DFT results

r²SCAN run on GeO4Zn2 in I-42d, tetragonal finished: ΔHf = -1.74 eV atom⁻¹
PBEsol run on BeSiZr in P6_3/mmc, hexagonal finished: isochoric thermal pressure coefficient γV at 300 K calculated with PBEsol = 3.05 MPa/K